Calculated properties

Within r²SCAN+rVV10, Cs3RbPb2Ge2 (space group I-42d) is found to have a κ_L along the highest-κ direction at 300 K (r2SCAN, BTE) of 0.23 W m⁻¹ K⁻¹.

MgPtO3 (space group C2/m, no. 12) was studied in DFT (r2SCAN), where its κ_L along the highest-κ direction at 300 K (r2SCAN, BTE) equals 13.80 W m⁻¹ K⁻¹.

Within r²SCAN+rVV10, BaSr3Zn4Sn19 (space group R3m) (temperature: 300) is found to have a κ_L along the highest-κ direction at 300 K (r2SCAN, BTE) of 0.35 W m⁻¹ K⁻¹, an isotopically pure average lattice thermal conductivity at 300 K (r2SCAN, BTE) of 0.34 W m⁻¹ K⁻¹, a four-phonon contribution to the total scattering rate of heat-carrying phonons at 300 K (BTE, r2SCAN) of 31.0 %, a mean free path above which phonons carry half of the heat at 300 K (Boltzmann transport, r²SCAN) of 4.4 nm, a BTE-calculated LTC along the a axis at 300 K using r2SCAN of 0.33 W m⁻¹ K⁻¹ and a component of the lattice thermal conductivity tensor along b at 300 K (DFT-r2SCAN, BTE) of 0.33 W m⁻¹ K⁻¹.

SrZnO2 (space group Pnma, no. 62) was studied in DFT (r2SCAN), where its κ_L along the highest-κ direction at 300 K (r2SCAN, BTE) equals 6.47 W m⁻¹ K⁻¹.